{"compound": "cubic U₄Ru₇Sb₆", "space_group": "Im3̄m, no. 229", "method": "PBE", "mass density [g/cm^3]": 11.89, "energy relative to competing phases [meV atom⁻¹]": 24, "crystal binding energy relative to isolated atoms [eV per atom]": 5.50, "density of states at the Fermi level [per eV per atom]": 0.83}
{"compound": "orthorhombic Sr₂BiVO₆", "space_group": "Cmc2₁, no. 36", "method": "r2SCAN", "mass density [g/cm^3]": 5.33, "energy relative to competing phases [meV atom⁻¹]": -1, "crystal binding energy relative to isolated atoms [eV per atom]": 5.44}
{"compound": "IrPb2", "space_group": "Fm-3m", "method": "r2SCAN", "ΔHf [eV per atom]": 0.09}
{"compound": "monoclinic ordered Ba₀.₅Sr₀.₅F₂", "space_group": "P2₁/c, no. 14", "method": "r2SCAN", "volume per atom [Å³ per atom]": 16.9}
{"compound": "C15 GdAl₂", "method": "PBE", "ΔHf [eV per atom]": -0.53}
{"compound": "tetragonal CaVHO₂", "space_group": "P4/mmm, no. 123", "method": "r2SCAN linear response, Monte Carlo", "AFM transition temperature T_N from linear-response Jij [K]": 536}
{"compound": "monoclinic CdFeF₄", "space_group": "C2/c, no. 15", "method": "r2SCAN+U", "energy relative to competing phases [meV atom⁻¹]": 29}
{"compound": "monoclinic NaMo₂OF₅", "space_group": "C2, no. 5", "method": "r2SCAN", "calculated Eg [eV]": 1.68}
{"compound": "orthorhombic Fe₃NiP₂", "space_group": "Pmn2₁, no. 31", "method": "PBE", "total magnetic moment per atom [μB per atom]": 0.66}
{"compound": "B2 YIn", "method": "PBE", "ΔHf [eV per atom]": -0.51}
{"compound": "monoclinic sodium tetrachloroferrate", "space_group": "P2₁/c, no. 14", "method": "r2SCAN+U+rVV10", "calculated smallest valence-to-conduction band separation at the same k-point [eV]": 2.11}
{"compound": "rhombohedral SrCaPb", "space_group": "R3̄m, no. 166", "method": "r2SCAN", "mass density [g/cm^3]": 4.63, "energy relative to competing phases [meV atom⁻¹]": 71, "crystal binding energy relative to isolated atoms [eV per atom]": 2.92}